Calculated properties

DFT (r2SCAN) gives Nb4SiC2P (P-6m2) a N(E) within ~0.2 eV of EF of 0.319 states/eV per atom.

DFT (r2SCAN) predicts that hcp lead (relaxed from C2/m) has a N(E) within ~0.2 eV of EF of 0.529 states/eV per atom, a Fermi velocity averaged over the Fermi surface of 12.09 10⁵ m/s, a Voigt–Reuss–Hill shear modulus of 11.15 GPa, an aggregate Young's modulus Y (VRH) of 30.89 GPa, a Poisson's ratio (Voigt–Reuss–Hill average) of 0.385 and a longitudinal sound velocity vl (polycrystalline) of 2.314 km s⁻¹. In experiments on Pb (Fm-3m), the Young's modulus is 16 GPa, the Poisson's ratio is 0.43 (approximate) and the longitudinal speed of sound is 1960 m/s (298 K, rolled). In experiments on Pb (fcc, Fm-3m), the shear modulus is 5.59 GPa.

DFT (r2SCAN) predicts that A15 V3Pb has a N(E) within ~0.2 eV of EF of 1.276 states/eV per atom.

DFT (LDA) predicts that HfTiPd (P4/nmm) (at the lattice parameters of HfTiCu) has a N(E) within ~0.2 eV of EF of 0.855 states/eV per atom.